First-principles data

amorphous In-Ga-Zn oxide (In:Ga:Zn = 1:2:1), O atom (bonded to 3 Zn; 3.00 Å from the defect) at an O vacancy holding one H (charge +1; as H on metal; the missing O was bonded to 1 In, 2 Ga and 1 Zn; nearest metals Zn at 1.9 Å, In at 2.0 Å, Ga at 2.4 Å, Ga at 2.9 Å and Ga at 3.2 Å) by r2SCAN (remark: not checked against measurements; a learned potential made the glass; includes a lasting rearrangement of the glass; without the cell's charged background, about 0.2 eV higher per unit of positive charge; with the core hole its sign may differ) → initial-state chemical shift of the O 1s binding energy from its mean in the defect-free film -0.70 eV, initial-state O 1s core-level binding energy shift relative to the same atom in the defect-free structure 0.01 eV
non-crystalline InGaZnO4, O atom (of a hydroxyl; neighbours Zn at 2.00 Å (which has 4 O), In at 2.17 Å (5 O); H at 0.970 Å; 0.97 Å from the defect) at interstitial H (charge +1; as a hydroxyl; nearest metals Zn at 2.4 Å, Ga at 2.5 Å, In at 2.8 Å, In at 2.9 Å and Zn at 2.9 Å) by r2SCAN (remark: not checked against measurements; a learned potential made the glass; includes a lasting rearrangement of the glass; without the cell's charged background, about 0.2 eV higher per unit of positive charge; with the core hole its sign may differ) → initial-state chemical shift of the O 1s binding energy from its mean in the defect-free film 0.59 eV, initial-state O 1s core-level binding energy shift relative to the same atom in the defect-free structure 1.01 eV
amorphous In-Ga oxide (In:Ga = 1:1), O atom (bonded to 2 In and 1 Ga; 3.98 Å from the defect) at interstitial H (charge +1; as a hydroxyl; nearest metals Ga at 2.5 Å, Ga at 2.6 Å, In at 2.7 Å, In at 3.0 Å and In at 3.0 Å) by r2SCAN (remark: not checked against measurements; a learned potential made the glass; without the cell's charged background, about 0.2 eV higher per unit of positive charge; with the core hole its sign may differ) → initial-state chemical shift of the O 1s binding energy from its mean in the defect-free film -0.40 eV, initial-state O 1s core-level binding energy shift relative to the same atom in the defect-free structure 0.06 eV
non-crystalline Ga2O3, O atom (bonded to 3 Ga; 2.89 Å from the defect) at an O vacancy (charge 0; the missing O was bonded to 3 Ga; nearest metals Ga at 1.7 Å, Ga at 1.9 Å, Ga at 3.1 Å, Ga at 3.2 Å and Ga at 3.7 Å) by r2SCAN (remark: not checked against measurements; a learned potential made the glass; includes a lasting rearrangement of the glass; with the core hole its sign may differ) → initial-state chemical shift of the O 1s binding energy from its mean in the defect-free film -0.69 eV, initial-state O 1s core-level binding energy shift relative to the same atom in the defect-free structure -0.09 eV
a-InGaZnO (In:Ga:Zn = 1:3:6), O atom (bonded to 1 In, 1 Ga and 2 Zn; 3.56 Å from the defect) at an O vacancy (charge +2; the missing O was bonded to 2 Ga and 1 Zn; nearest metals Ga at 1.8 Å, Zn at 2.0 Å, Ga at 2.7 Å, Zn at 3.0 Å and Zn at 3.5 Å) by r2SCAN (remark: not checked against measurements; a learned potential made the glass; includes a lasting rearrangement of the glass; without the cell's charged background, about 0.2 eV higher per unit of positive charge; with the core hole its sign may differ) → initial-state chemical shift of the O 1s binding energy from its mean in the defect-free film 0.08 eV, initial-state O 1s core-level binding energy shift relative to the same atom in the defect-free structure -0.21 eV
a-InGaZnO (In:Ga:Zn = 1:4:1), O atom (bonded to 1 In, 2 Ga and 1 Zn; 2.69 Å from the defect) at interstitial H (charge -1; as H on metal; nearest metals Ga at 1.6 Å, Ga at 2.5 Å, In at 2.7 Å, Ga at 2.9 Å and Ga at 3.4 Å) by r2SCAN (remark: not checked against measurements; a learned potential made the glass; usually not the lowest form at this charge; without the cell's charged background, about 0.2 eV higher per unit of positive charge; with the core hole its sign may differ) → initial-state chemical shift of the O 1s binding energy from its mean in the defect-free film 0.33 eV, initial-state O 1s core-level binding energy shift relative to the same atom in the defect-free structure 0.05 eV
amorphous In-Ga-Zn oxide (In:Ga:Zn = 1:3:2), O atom (neighbours Ga at 1.86 Å (which has 4 O), Ga at 1.88 Å (4 O), Zn at 1.95 Å (4 O); 2.41 Å from the defect) at an O vacancy holding one H (charge +1; as H on metal; the missing O was bonded to 2 In, 1 Ga and 1 Zn; nearest metals In at 2.1 Å, In at 2.2 Å, Ga at 2.2 Å, Zn at 2.6 Å and Zn at 3.6 Å) by r2SCAN (remark: not checked against measurements; a learned potential made the glass; without the cell's charged background, about 0.2 eV higher per unit of positive charge; with the core hole its sign may differ) → initial-state chemical shift of the O 1s binding energy from its mean in the defect-free film 0.30 eV, initial-state O 1s core-level binding energy shift relative to the same atom in the defect-free structure 0.57 eV
amorphous HfO2 layer between (001)-oriented TaN electrodes with an additional 4.8 oxygen atoms per square nanometre, model's only O atom bonded to five Hf in the amorphous HfO2 in a stack by PBEsol on r2SCAN geometries (remark: atoms' shifts narrowly missed their lab check; one small model of the interface; the stack has a lower, rebuilt form; the shift's zero is unsure by a few tenths of an eV) → initial-state O 1s binding-energy shift (relative to the mean line 3 to 5.5 Å from the metal in the amorphous HfO2) 0.33 eV
a-InZnO (In:Zn = 2:1), O atom (bonded to 3 In and 1 Zn; 3.32 Å from the defect) at interstitial H (charge -1; as a hydroxyl; nearest metals Zn at 2.5 Å, Zn at 2.6 Å, In at 2.6 Å, In at 2.6 Å and In at 2.8 Å) by r2SCAN (remark: not checked against measurements; a learned potential made the glass; it may ionize in a larger cell; metals trap two of the electrons, and in HSE06 such forms are almost never as stable as charge +1; includes a lasting rearrangement of the glass; without the cell's charged background, about 0.2 eV higher per unit of positive charge; with the core hole its sign may differ) → initial-state chemical shift of the O 1s binding energy from its mean in the defect-free film -0.12 eV, initial-state O 1s core-level binding energy shift relative to the same atom in the defect-free structure -0.39 eV
a-InGaZnO (In:Ga:Zn = 10:1:1), O atom (bonded to 3 In; 2.76 Å from the defect) at interstitial H (charge -1; as a hydroxyl; nearest metals In at 2.4 Å, In at 2.5 Å, In at 2.6 Å, In at 2.7 Å and In at 2.9 Å) by r2SCAN (remark: not checked against measurements; a learned potential made the glass; the structure isn't a minimum in HSE06; it may ionize in a larger cell; metals trap two of the electrons, and in HSE06 such forms are almost never as stable as charge +1; includes a lasting rearrangement of the glass; without the cell's charged background, about 0.2 eV higher per unit of positive charge; with the core hole its sign may differ) → initial-state chemical shift of the O 1s binding energy from its mean in the defect-free film 0.06 eV, initial-state O 1s core-level binding energy shift relative to the same atom in the defect-free structure 0.22 eV
a-InGaZnO (In:Ga:Zn = 1:1:4), O atom (bonded to 4 Zn; 2.96 Å from the defect) at interstitial H (charge +1; as a hydroxyl; nearest metals Zn at 2.5 Å, Zn at 2.5 Å, Zn at 2.6 Å, Zn at 2.7 Å and Ga at 3.2 Å) by r2SCAN (remark: not checked against measurements; a learned potential made the glass; without the cell's charged background, about 0.2 eV higher per unit of positive charge; with the core hole its sign may differ) → initial-state chemical shift of the O 1s binding energy from its mean in the defect-free film 0.42 eV, initial-state O 1s core-level binding energy shift relative to the same atom in the defect-free structure 0.01 eV
non-crystalline In2O3, O atom (bonded to 3 In; 3.18 Å from the defect) at interstitial H (charge -1; as H on metal; nearest metals In at 1.7 Å, In at 2.0 Å, In at 3.0 Å, In at 3.1 Å and In at 3.1 Å) by r2SCAN (remark: not checked against measurements; a learned potential made the glass; usually not the lowest form at this charge; includes a lasting rearrangement of the glass; without the cell's charged background, about 0.2 eV higher per unit of positive charge; with the core hole its sign may differ) → initial-state chemical shift of the O 1s binding energy from its mean in the defect-free film -0.80 eV, initial-state O 1s core-level binding energy shift relative to the same atom in the defect-free structure -0.13 eV
a-InZnO (In:Zn = 1:1), O atom (bonded to 1 In and 3 Zn; 2.68 Å from the defect) at an O vacancy holding two H (charge 0; as two H on metals; the missing O was bonded to 3 In and 1 Zn; nearest metals Zn at 1.9 Å, In at 2.1 Å, In at 2.2 Å, In at 2.7 Å and Zn at 3.2 Å) by r2SCAN (remark: not checked against measurements; a learned potential made the glass; with the core hole its sign may differ) → initial-state chemical shift of the O 1s binding energy from its mean in the defect-free film -0.19 eV, initial-state O 1s core-level binding energy shift relative to the same atom in the defect-free structure 0.02 eV
amorphous In-Ga-Zn oxide (In:Ga:Zn = 2:1:2), O atom (neighbours Ga at 1.86 Å (which has 5 O), Zn at 1.96 Å (4 O), In at 2.02 Å (5 O); 2.5 Å from the defect) at interstitial H (charge -1; as H on metal; nearest metals Zn at 1.7 Å, Zn at 1.7 Å, In at 2.7 Å, In at 3.2 Å and Zn at 3.4 Å) by r2SCAN (remark: not checked against measurements; a learned potential made the glass; usually not the lowest form at this charge; without the cell's charged background, about 0.2 eV higher per unit of positive charge; with the core hole its sign may differ) → initial-state chemical shift of the O 1s binding energy from its mean in the defect-free film -0.80 eV, initial-state O 1s core-level binding energy shift relative to the same atom in the defect-free structure -0.60 eV
a-InGaZnO (In:Ga:Zn = 4:1:1), O atom (bonded to 2 In and 2 Zn; to 2 In and 1 Zn without the defect; 3.87 Å from the defect) at interstitial H (charge -1; as a hydroxyl; nearest metals Ga at 2.5 Å, Zn at 2.7 Å, In at 2.7 Å, Zn at 3.1 Å and In at 3.2 Å) by r2SCAN (remark: not checked against measurements; a learned potential made the glass; it may ionize in a larger cell; metals trap two of the electrons, and in HSE06 such forms are almost never as stable as charge +1; without the cell's charged background, about 0.2 eV higher per unit of positive charge; with the core hole its sign may differ) → initial-state chemical shift of the O 1s binding energy from its mean in the defect-free film -0.33 eV, initial-state O 1s core-level binding energy shift relative to the same atom in the defect-free structure -0.36 eV
a-InGaZnO (In:Ga:Zn = 2:1:1), O atom (bonded to 2 In and 1 Ga; 2.50 Å from the defect) at an O vacancy holding one H (charge +1; as H on metal; the missing O was bonded to 1 In and 2 Ga; nearest metals Ga at 1.8 Å, In at 2.0 Å, Ga at 2.7 Å, Zn at 3.2 Å and In at 3.3 Å) by r2SCAN (remark: not checked against measurements; a learned potential made the glass; without the cell's charged background, about 0.2 eV higher per unit of positive charge; with the core hole its sign may differ) → initial-state chemical shift of the O 1s binding energy from its mean in the defect-free film -0.23 eV, initial-state O 1s core-level binding energy shift relative to the same atom in the defect-free structure -0.14 eV
amorphous In-Ga oxide (In:Ga = 3:1), O atom (bonded to 3 In; to 3 In and 1 Ga without the defect; 2.68 Å from the defect) at an O vacancy (charge +2; the missing O was bonded to 4 In; nearest metals In at 2.4 Å, In at 2.5 Å, In at 2.6 Å, In at 3.1 Å and In at 3.2 Å) by r2SCAN (remark: not checked against measurements; a learned potential made the glass; includes a lasting rearrangement of the glass; without the cell's charged background, about 0.2 eV higher per unit of positive charge; with the core hole its sign may differ) → initial-state chemical shift of the O 1s binding energy from its mean in the defect-free film 0.02 eV, initial-state O 1s core-level binding energy shift relative to the same atom in the defect-free structure -0.03 eV
amorphous In-Zn oxide (In:Zn = 1:3), O atom (bonded to 2 In and 2 Zn; 3.39 Å from the defect) at an O vacancy holding two H (charge +2; as one H on metal and a hydroxyl; the missing O was bonded to 1 In and 3 Zn; nearest metals Zn at 1.9 Å, Zn at 1.9 Å, In at 2.4 Å, Zn at 2.5 Å and Zn at 3.0 Å) by r2SCAN (remark: not checked against measurements; a learned potential made the glass; without the cell's charged background, about 0.2 eV higher per unit of positive charge; with the core hole its sign may differ) → initial-state chemical shift of the O 1s binding energy from its mean in the defect-free film 0.57 eV, initial-state O 1s core-level binding energy shift relative to the same atom in the defect-free structure -0.02 eV